DFT results

DFT (PBEsol) predicts that Au_Rh⁰ in Au2 Bi4 Rh1 [C2/m] (supercell size: 28 atoms, reference: pure elements) has a defect formation energy of 0.5 eV.